DFT results

r²SCAN run on Sc2Rh4Pt2B [I4/mmm] finished: density of states at the Fermi level = 0.72 per eV per atom
r²SCAN run on Mn3C2 [R-3c] finished: density of states at the Fermi level = 0.24 per eV per atom